First-principles data

HSE06 with spin-orbit coupling where it matters, at 300 K gives the thallium mercury tin selenide Tl2HgSnSe4 (#121) (carriers: electrons) a HSE06 electron DOS mass of 0.51 m0.

r2SCAN+rVV10 predicts that the barium zinc oxide BaZn2O3 (#36) has a shear modulus G of 29 GPa and a tensile modulus of 81 GPa.